Calculated properties

Q: What does DFT (r2SCAN) give for Ni₆CoGe in Fm-3m, No. 225?
A: The net magnetization is 0.63 μB/atom.

Q: What does r²SCAN+rVV10 give for Tl2CS3 in C2/c?
A: The net magnetization is 0.00 μB/atom.

Q: What does DFT (r2SCAN) give for CoErSi in P4/nmm, No. 129 (remark: 4f moments left out)?
A: The net magnetization is 0.00 μB/atom.

Q: What does r²SCANh give for Bi₄PbGe₅O₁₈ in Pm, No. 6?
A: The net magnetization is 0.00 μB/atom.